We ran r²SCAN+rVV10 on hexagonal Ti3Sn and found that its electronic DOS in a window of about ±0.4 eV centered on the Fermi energy is 1.091 states/eV per atom.
When a neutral Sr_{Li} center in Li2BaSrSb2 (P-3m1) (24 atoms per supercell) is calculated with r²SCAN+D3(BJ), the theoretical largest Eg near the Fermi energy is 1.160 eV and the theoretical E_LUMO − E_HOMO is 0.000 eV.
When a Ga_{Zn} center (next to 4 Se) in HgZnSeTe (P-4m2) (site fraction 1/8) is calculated with r²SCAN, the theoretical E_LUMO − E_HOMO is 0.000 eV.
We ran HSE on ZnSnBi2 (1 1 0) (I-42d) (6.9-Å-thick slab) (remark: doubtful) and found that its theoretical minimum direct energy gap is 0.600 eV.
We ran optB88-vdW on a Ga_{Sn} center (site 2 of 2) in MgSn4Se5 (C2/m) (site fraction 1/12) and found that its electronic DOS in a window of about ±0.4 eV centered on the Fermi energy is 0.224 states/eV per atom.
We ran HSE on Mg2Cd2Se3Te (R3m) and found that its theoretical largest Eg near the Fermi energy is 1.394 eV and its theoretical E_LUMO − E_HOMO is 1.394 eV.
We ran r²SCAN+D4 on the (010) surface of Hg5Se3Te2 (Imm2) (11.1 Å film) and found that its CBM depth below vacuum is 4.75 eV.
When a neutral V_{Pd} center (site 3 of 5) in HfPd14Ag (P4/mmm) (32 atoms per supercell) is calculated with mBEEF, the electronic DOS in a window of about ±0.4 eV centered on the Fermi energy is 1.077 states/eV per atom.
We ran GGA-PBEsol on a Ti_{Ca} center in Ca2PdIn8 (P4/mmm) (with 12.5% titanium) and found that its electronic DOS in a window of about ±0.4 eV centered on the Fermi energy is 0.442 states/eV per atom.
When TaNi2AlGe2 (I4mm) is calculated with r²SCAN, the electronic DOS in a window of about ±0.4 eV centered on the Fermi energy is 0.377 states/eV per atom.
We ran GGA-PBEsol on Zr2NbRh (1 1 0) (P4/mmm) (11.6-Å-thick slab) and found that its theoretical VBM–CBM gap is 0.00 eV.
We ran HSE on a Ti_{Sn} center in IrSn (P-3m1) (site fraction 1/18) (remark: doubtful: this method may have relaxed the cell to another structure than the given one) and found that its substitutional energy is -0.23 eV.
When the (11-20) surface of Sn4SbP2 (R-3m) (10.2 Å film) is calculated with r²SCAN, the specific surface energy is 0.41 J m-2.
When a neutral V_{Sc} center (next to 12 Al, 1 La and 3 Sc) in LaSc3Al8 (P3m1) (36-atom cell, chemical potentials of the pure elements) is calculated with GGA-PBEsol, the formation energy E_f is 2.77 eV.
When Ag substituting for Cu in Pt2CuAl (Pmmm) (1 in 8) is calculated with HSE, the substitutional energy is 0.82 eV.
When Sr5Ca (1 0 1) (P4/mmm) (13.2-Å-thick slab) is calculated with r²SCAN, the mean nearest-neighbor separation is 4.077 Å, the vertical distance between the film's topmost and bottommost nuclei is 12.04 Å and the shortest nearest-neighbor distance is 3.971 Å.
When an Y_{Bi} center (site 3 of 3) in tsumoite (bismuth monotelluride) (site fraction 1/18) is calculated with CAM-B3LYP (remark: doubtful), the theoretical largest Eg near the Fermi energy is 2.070 eV and the theoretical E_LUMO − E_HOMO is 2.070 eV.
We ran DFT-LDA on VRhSb (1 1 0) (F-43m) (4.2-Å-thick slab) and found that its largest atomic spin magnetic moment is 1.238 Bohr magnetons.
We ran r²SCAN on MgTaRu2 (Fm-3m) and found that its unit-cell parameter a is 6.224 Å.
We ran PET-OMAD-S+D3(BJ) (machine-learned potential) on aluminum monosulfide (C2/m) and found that its average volume per atom is 20.3 Å³/atom.
We ran r²SCAN on Ni5Si (0 1 0) (Pmmn) (10.9-Å-thick slab) and found that its electronic DOS in a window of about ±0.2 eV centered on the Fermi energy is 0.828 states/eV per atom, its degree of spin polarisation around EF is -56.53 % and its largest atomic spin magnetic moment is 0.540 Bohr magnetons.
When Hf3TaSiC (Aem2) is calculated with GGA-PBEsol, the average volume per atom is 15.7 Å³/atom.
When the (100) surface of In4SbSe3 (I4/mmm) (11.8 Å film) is calculated with HSE, the electron work function is 4.25 eV.
When Ta3Te4 (0001) (P6_3/m) (7.1-Å-thick slab) is calculated with r²SCAN, the specific surface energy is 0.79 J m-2.